First-principles data

Calculations on Ni2PdLu3 (P4/mmm) (biaxially strained by +2% in the (100) plane, cell otherwise fixed) with PBEsol yield a density of states within about 0.2 eV of the Fermi level of 0.628 states/eV per atom, an energy relative to the unstrained cell of 10.61 meV/atom and a mean in-plane stress, positive in tension of 4.591 GPa.
With PBEsol, we obtain for TaSiC2 (P-4m2) a density of states within about 0.2 eV of the Fermi level of 0.510 states/eV per atom and a mean Fermi velocity of 4.147 10⁵ m/s.
Calculations on TiHfSe2Te2 (Cm) with MS-PBEl yield a density of states within about 0.2 eV of the Fermi level of 0.223 states/eV per atom.
Calculations on USiS (P4/nmm) with r2SCAN yield a density of states within about 0.2 eV of the Fermi level of 0.984 states/eV per atom, a spin polarisation near the Fermi level of 82.63 % and a largest spin moment on one atom of 2.059 μB.
Calculations on V2Ti3N4 (C2/m) with LDA yield a density of states within about 0.2 eV of the Fermi level of 0.300 states/eV per atom.
With PBEsol, we obtain for GaNiPtRh (F-43m) ((110) biaxial strain, ε = +0.75%) a density of states within about 0.2 eV of the Fermi level of 1.149 states/eV per atom, a mean Fermi velocity of 1.912 10⁵ m/s, a spin polarisation near the Fermi level of -63.94 %, a largest spin moment on one atom of 0.575 μB, a magnetocrystalline anisotropy (positive for an easy axis) of 0.008 meV/atom and a magnetocrystalline anisotropy per volume (positive for an easy axis) of 0.091 MJ/m³.
Calculations on AgSr5 (P4/mmm) ((100) biaxial strain, ε = -2%) with PBEsol yield a density of states within about 0.2 eV of the Fermi level of 0.888 states/eV per atom, an energy relative to the unstrained cell of 4.652 meV/atom and a mean in-plane stress, positive in tension of -0.878 GPa.
Calculations on Pd2Co5 (C2/m) (in the unit cell of Co5Ni2) with r2SCAN yield a density of states within about 0.2 eV of the Fermi level of 0.662 states/eV per atom, a spin polarisation near the Fermi level of -70.28 % and a largest spin moment on one atom of 1.852 μB.
Calculations on PbSc (Pnma) with PBEsol yield a density of states within about 0.2 eV of the Fermi level of 0.653 states/eV per atom, a shear modulus (Hill average) of 26.67 GPa, a Young's modulus (Hill average) of 70.72 GPa, a Poisson's ratio (Hill average) of 0.326, a longitudinal speed of sound in a polycrystal of 3.477 km/s and a transverse speed of sound in a polycrystal of 1.768 km/s.
Calculations on Sc3PtNi2 (P4/mmm) with r2SCAN yield a density of states within about 0.2 eV of the Fermi level of 0.581 states/eV per atom.
Calculations on Zr2FeSi2 (C2/m) with MS0 yield a density of states within about 0.2 eV of the Fermi level of 0.453 states/eV per atom.
Calculations on AlFe3 (I4/mmm) with vdW-DF-cx yield a density of states within about 0.2 eV of the Fermi level of 0.906 states/eV per atom, a spin polarisation near the Fermi level of -39.57 % and a largest spin moment on one atom of 2.332 μB. Measurements on AlFe3 (D03, Fm-3m) find an ordered moment of 1.46 μB (for Fe, 298 K, A site, neutron diffraction).
Calculations on NbGaCN (P-6m2) (in the unit cell of ScNbCN) with r2SCAN yield a density of states within about 0.2 eV of the Fermi level of 0.542 states/eV per atom.
With MS-B86bl, we obtain for rock-salt GaTe a density of states within about 0.2 eV of the Fermi level of 0.379 states/eV per atom and a mean Fermi velocity of 12.06 10⁵ m/s.
With optB88-vdW, we obtain for Bi2Sc2Rb2Se (I4/mmm) a density of states within about 0.2 eV of the Fermi level of 0.265 states/eV per atom.
Calculations on Ni3Ti5 (P4/mmm) ((001) biaxial strain, ε = +1.2%) with PBEsol yield a density of states within about 0.2 eV of the Fermi level of 1.116 states/eV per atom, an energy relative to the unstrained cell of 1.101 meV/atom and a mean in-plane stress, positive in tension of 1.149 GPa.
Calculations on Pt3SSe3Te2 (Cm) (biaxially strained by +2% in the (001) plane, cell otherwise fixed) with rev-vdW-DF2 yield a density of states within about 0.2 eV of the Fermi level of 0.314 states/eV per atom, an energy relative to the unstrained cell of 11.35 meV/atom and a mean in-plane stress, positive in tension of 3.835 GPa.
Calculations on CsCl-type CoSi (uniaxially strained by +1% along [111], zero transverse strain) with PBEsol yield a density of states within about 0.2 eV of the Fermi level of 0.903 states/eV per atom, a mean Fermi velocity of 2.458 10⁵ m/s, a spin polarisation near the Fermi level of -55.07 %, a largest spin moment on one atom of 0.486 μB, an energy relative to the unstrained cell of 0.990 meV/atom and a uniaxial stress, positive in tension of 3.210 GPa.
Calculations on Ni5Ag3 (Fmmm) with TM yield a density of states within about 0.2 eV of the Fermi level of 1.108 states/eV per atom, a spin polarisation near the Fermi level of -67.26 % and a largest spin moment on one atom of 0.611 μB.
Calculations on In2Cu2Pd3 (R-3m) (biaxially strained by +1% in the (0001) plane, cell otherwise fixed) with r2SCAN+SOC yield a density of states within about 0.2 eV of the Fermi level of 0.347 states/eV per atom.
With PBEsol+SOC, we obtain for GaFeMnW (F-43m) a density of states within about 0.2 eV of the Fermi level of 0.167 states/eV per atom.
Calculations on Ni3Au2CuSn2 (Pm) with OFR2 yield a density of states within about 0.2 eV of the Fermi level of 0.557 states/eV per atom.
With LDA, we obtain for GaPt2PdSc4 (R-3m) a density of states within about 0.2 eV of the Fermi level of 0.614 states/eV per atom.
Calculations on Bi2AsSeCl (I-4m2) with r2SCAN (remark: doubtful: the average over energy may be far from the value at the Fermi level itself, and can even change the other way) yield a density of states within about 0.2 eV of the Fermi level of 0.063 states/eV per atom.
With PBEsol, we obtain for TaBiPb2O6 (P4/mmm) (2 GPa) a density of states within about 0.2 eV of the Fermi level of 0.207 states/eV per atom.
Calculations on Ag5Pt3 (Cmmm) (+4.5% [100]/[010] shear strain) with HSE06 yield a density of states within about 0.2 eV of the Fermi level of 0.349 states/eV per atom, an energy relative to the unstrained cell of 6.462 meV/atom and a shear stress of 2.748 GPa.
With PBEsol, we obtain for Fe4PdMn4 (I4/mmm) (remark: doubtful) a density of states within about 0.2 eV of the Fermi level of 1.357 states/eV per atom, a spin polarisation near the Fermi level of -5.86 % and a largest spin moment on one atom of 1.402 μB.
With TASK, we obtain for Cu3Ag7 (C2/m) a density of states within about 0.2 eV of the Fermi level of 0.242 states/eV per atom.
With rMS-RPBEl, we obtain for Ir ((110) biaxial strain, ε = +1.5%) a density of states within about 0.2 eV of the Fermi level of 0.907 states/eV per atom, a mean Fermi velocity of 7.853 10⁵ m/s, an energy relative to the unstrained cell of 16.09 meV/atom and a mean in-plane stress, positive in tension of 12.00 GPa.
Calculations on TaNbSn4 (I422) (+4.5% biaxial strain in the (110) plane, other dimensions held) with PBEsol yield a density of states within about 0.2 eV of the Fermi level of 0.654 states/eV per atom, an energy relative to the unstrained cell of 65.28 meV/atom and a mean in-plane stress, positive in tension of 9.279 GPa.
With PBEsol, we obtain for PtPdSi (Amm2) (+1.5% uniaxial strain along [100]) a density of states within about 0.2 eV of the Fermi level of 0.216 states/eV per atom, an energy relative to the unstrained cell of 0.787 meV/atom and a uniaxial stress, positive in tension of 1.056 GPa.
Calculations on Ni3PtCo4 (C2/m) ((100) biaxial strain, ε = -2.25%) with LDA yield a density of states within about 0.2 eV of the Fermi level of 1.157 states/eV per atom, a spin polarisation near the Fermi level of -65.23 % and a largest spin moment on one atom of 1.644 μB.